Computed values

crystal & space group & case & theory & remark & mean electron effective mass [m_e] & lab value \\
\hline
Al1 Nb1 O6 Pb2 & Pmm2 & lattice fixed to that of ScPb2NbO6 & MS2 & doubtful & 1.30 & - \\
4H-ZnS & P63mc & -0.8% biaxial strain in the (10-10) plane & DFT-PBEsol & - & 0.17 & unstrained ZnS (hexagonal (C6v)): electron mass 0.28 m_e (single crystal) \\
LiScAs2O7 & C2 & -1.2% uniaxial strain along [100] & DFT-PBEsol & - & 0.58 & - \\
Bi1 Na1 Te2 & P3m1 & - & DFT-PBE & doubtful & 0.86 & - \\
Ge1 N4 Si2 & Cc & uniaxially strained by -3% along [001] & GFN1-xTB (tight binding) & - & 0.70 & - \\
cubic PbHfO3 & Pm-3m & - & PW91 & - & 0.27 & - \\
tungsten disulphide & P6_3/mmc & - & PBE+D3(BJ) & - & 0.50 & - \\
molybdic oxide & - & isolated sheet, biaxially strained in plane by +3% & DFT (LDA) & - & 0.93 & - \\
Zn2SSe & P3m1 & +1% biaxial strain in the (11-20) plane & DFT (r2SCAN) & - & 0.16 & - \\
Al1 Cd1 In1 O4 & Imma & (001) biaxial strain, ε = +1.2% & DFT-PBE & - & 0.21 & - \\
K1 O6 Sc1 Zr2 & Amm2 & - & DFT-PBE & - & 1.71 & - \\
Hf1 O6 Sn1 Sr2 & I4/m & - & SCAN & - & 0.39 & - \\
C2 K2 Pt1 & P-3m1 & uniaxial [11-20] strain of +3%, laterally clamped & GLLB-SC & doubtful & 0.35 & - \\
ordered Hf0.25Ti0.75O2 & C222 & uniaxially strained by +1.5% along [100] & DFT (LDA) & - & 0.59 & - \\
boron nitride & P-6m2 & (0001) biaxial strain, ε = +1.5% & GLLB-SC & doubtful: the k-points may have missed a band edge, or a crossing of bands & 0.84 & - \\
ordered AlP0.25As0.75 & Cm & - & PBEsol+D3(BJ) & doubtful & 0.34 & - \\
ordered Cd0.5Mg0.375Zn0.125Te & I-4m2 & at p = 0.5 GPa & mBJ & - & 0.19 & - \\
SiO2 & P6422 & -2.4% biaxial strain in the (0001) plane, other dimensions held & DFT (r2SCAN) & - & 0.53 & SiO2 (amorphous): electron mass 0.5 m_e (film, tunnelling effective mass, thermally grown thin oxide, Fowler-Nordheim tunnelling) \\
cristobalite-type BPO4 & I-4 & -0.8% biaxial strain in the (001) plane & DFT-PBEsol & - & 0.57 & - \\
Rb3K3Ag2O2 & P4mm & - & DFT (r2SCAN) & doubtful & 0.35 & - \\
ordered In0.5Al0.5P & P-4m2 & - & MS2 & - & 0.31 & - \\
Cs4 I12 Sn1 Zr1 & R-3m & (11-20) biaxial strain, ε = +1.5% & rev-vdW-DF2 & - & 0.47 & - \\
Bi1 O6 Sb1 Sr1 & P312 & at p = 10 GPa & PBE+D3 & - & 0.40 & - \\
ordered In0.5Ga0.25Al0.25As0.5P0.5 & Pmm2 & +4.5% shear, axes [100] and [010] & PBE+D3(BJ) & - & 0.09 & - \\
ordered Ge0.5Si0.5O2 & C2 & - & DFT-PBEsol & - & 0.63 & - \\
tetragonal zircon bismuth orthovanadate & I4_1/amd & uniaxially strained by +1.2% along [110] & GLLB-SC & - & 1.57 & - \\
O1 S3 Tl2 Y2 & Pm & (001) biaxial strain, ε = -1% & r2SCAN+rVV10 & - & 0.62 & - \\
Hf3 O8 Sn1 & P-43m & - & revPBE & - & 0.75 & - \\
TiGeO4 & P-421m & on the lattice of SnGeO4 & DFT (r2SCAN) & - & 1.71 & - \\
niobia & Pmmn & - & LAK & - & 0.78 & Nb2O5 (phase not stated): electron mass 3 m_e (density-of-states) \\
ordered SrHf0.5Zr0.5O3 & P4/mmm & - & DFT-PBEsol & - & 0.48 & - \\
ordered In0.8Ga0.2P0.8As0.2 & Cm & (001) biaxial strain, ε = +1% & DFT-PBE & - & 0.04 & - \\